DFT results

According to r2SCAN, orthorhombic GePtS (Pca2<sub>1</sub>, #29) has a volume per atom of 17 Å3/atom. According to PET-MAD-S 1.6 (machine-learned potential), orthorhombic NZnZr<sub>2</sub> (Cmcm, #63) has a volume per atom of 16 Å3/atom. At the PBEsol level, tetragonal AlFe<sub>3</sub>Si<sub>2</sub> (P4/mmm, #123) shows a volume per atom of 11 Å3/atom. At the PBEsol+D3(BJ) level, AgCuAl2Se4 (Amm2) shows a volume per atom of 22 Å3/atom.